DFT results

GaF3(01-12) surface at a six-coordinate site, reaction Ga* + F* + HNMe2(g) → Ga(NMe2)* + HF(g) at a top Ga atom (originally bonded to 6 F), lateral cell area of 2.01 nm²
functional: RPBE//r2SCAN+rVV10
remark: not checked against measurements; a state may be metastable
reaction energy for uptake of the ligand: 0.93 eV

GaN(0001) with 75 % Cl coverage relative to top-layer Ga, reaction Ga* + Cl* + CH3SH(g) → Ga(SCH3)* + HCl(g) at a top Ga atom (originally bonded to 3 N and 2 Cl), lateral cell area of 1.05 nm²
functional: HSE06-D3(BJ)//r2SCAN+rVV10
remark: not checked against measurements; the polar slab has an unscreened field
reaction energy for uptake of the ligand: -0.19 eV

SnF4 (001) surface, reaction Sn* + F* + C2H6(g) → Sn(C2H5)* + HF(g) at a top Sn atom (originally bonded to 6 F), lateral cell area of 1.65 nm²
functional: ωB97M-V//r2SCAN+rVV10
remark: not checked against measurements
reaction energy for uptake of the ligand: -0.10 eV

β-ZrF4(100) + 1 ZrF4 unit, reaction Zr* + F* + HCOOH(g) → Zr(HCOO)* + HF(g) at the added Zr atom (originally bonded to 6 F), lateral cell area of 1.54 nm²
functional: r2SCAN+rVV10
remark: not checked against measurements
reaction energy for uptake of the ligand: -0.42 eV

NiF2 (110) surface, reaction Ni* + F* + Zn(C2H5)2(g) → Ni(C2H5)* + ZnF(C2H5)(g) at a top Ni atom (originally bonded to 5 F), lateral cell area of 1.20 nm²
functional: RPBE//r2SCAN+rVV10
remark: not checked against measurements
reaction energy for uptake of the ligand: 0.68 eV

fluorinated α-Al2O3(0001) with 10.2 F/nm², reaction Al(Me2amd)2* + F* + H(Me2amd)(g) → Al(Me2amd)3* + HF(g) (Me2amd = N,N'-dimethylacetamidinate) at a top Al atom (originally bonded to 3 F and 3 O), on a reconstructed surface, cell area 1.37 nm²
functional: r2SCAN+rVV10
remark: not checked against measurements; a state may be metastable; the surface has many rebuilt forms, and lower ones may exist
reaction energy for uptake of the ligand: 1.23 eV

MnCl2 (10-14) surface, reaction MnH* + Cl* + H2(g) → MnH2* + HCl(g) at a top Mn atom (originally bonded to 5 Cl), lateral cell area of 1.58 nm²
functional: RPBE//r2SCAN+rVV10
remark: not checked against measurements; a state may be metastable
reaction energy for uptake of the ligand: 1.50 eV

β-ZrF4 (-111) surface, reaction ZrH2* + F* + SiH4(g) → ZrH3* + SiH3F(g) at a top Zr atom (originally bonded to 6 F), lateral cell area of 1.80 nm²
functional: RPBE//r2SCAN+rVV10
remark: not checked against measurements
reaction energy for uptake of the ligand: 0.76 eV

CoCl2(10-14), reaction Co* + Cl* + Hdmae(g) → Co(dmae)* + HCl(g) (dmae = 2-dimethylaminoethoxide) at a top Co atom (originally bonded to 5 Cl), 1.49 nm² cell
functional: HSE06-D3(BJ)//r2SCAN+rVV10
remark: not checked against measurements
reaction energy for uptake of the ligand: -0.40 eV

α-AlF3(01-12) with one added AlF3 unit, reaction Al(dmae)* + F* + Hdmae(g) → Al(dmae)2* + HF(g) (dmae = 2-dimethylaminoethoxide) at the added Al atom (originally bonded to 5 F), 1.92 nm² cell
functional: RPBE//r2SCAN+rVV10
remark: not checked against measurements
reaction energy for uptake of the ligand: 1.32 eV

β-PbF2 (111) surface, reaction Pb(NMe2)* + F* + HNMe2(g) → Pb(NMe2)2* + HF(g) at a top Pb atom (originally bonded to 7 F), lateral cell area of 1.35 nm²
functional: ωB97M-V//r2SCAN+rVV10
remark: not checked against measurements; may include a rearrangement of the surface
reaction energy for uptake of the ligand: 1.29 eV

fluorine-terminated m-ZrO2(-111) with a F surface density of 18.0 nm⁻², reaction ZrCl3* + F* + HCl(g) → ZrCl4* + HF(g) at a top Zr atom (originally bonded to 6 F; already out on the surface, 6.4 Å from its lattice site), on a reconstructed surface, cell area 1.33 nm²
functional: ωB97M-V//r2SCAN+rVV10
remark: not checked against measurements; a state may be metastable; the surface has many rebuilt forms, and lower ones may exist; the surface is metastable, as it has a lower form
reaction energy for uptake of the ligand: 0.48 eV

MgF2 (110) surface, reaction Mg(NH2)* + F* + NH3(g) → Mg(NH2)2* + HF(g) at a top Mg atom (originally bonded to 5 F), lateral cell area of 1.58 nm²
functional: rev-vdW-DF2//r2SCAN+rVV10
remark: not checked against measurements; a state may be metastable
reaction energy for uptake of the ligand: 1.81 eV